Computed values

| formula | space group | case | functional | calculated band gap [eV] |
|---|---|---|---|---|
| HgPbS2 | P-4m2 | - | DFT-r2SCAN | 0.76 |
| CS2 | Cmce | -1.6% biaxial strain in the (001) plane | HSE06+D3 | 4.29 |
| La2OS2 | P4/nmm | - | HISS | 1.05 |
| Ge3Se2S | Amm2 | +1.6% biaxial strain in the (001) plane, other dimensions held | DFT-HSE06 | 0.00 |
| C18H4Cl4N4S4 | P-1 | at 2 GPa | HSE06+D3 | 1.83 |
| NaInTiF6 | P312 | - | optB86b-vdW | 2.26 |
| ferruccite (NaBF4) | Cmcm | - | DFT-r2SCAN | 9.20 |
| Cs4Hg2AsSb | Amm2 | - | DFT-PBEsol | 0.00 |